β-LiAg (Pm-3m), biaxially strained by +1% in the (110) plane by LDA => density of states N(E) averaged over approximately E_F ± 0.2 eV 0.294 states/eV per atom, average Fermi velocity 10.14 10⁵ m/s, direction-averaged Drude plasma frequency 7.877 eV, direction-averaged resistivity scaling figure of merit (ρ_0λ) 8.918 10⁻¹⁶ Ω m², strain energy per atom 0.573 meV/atom, average in-plane stress (tensile positive) 0.804 GPa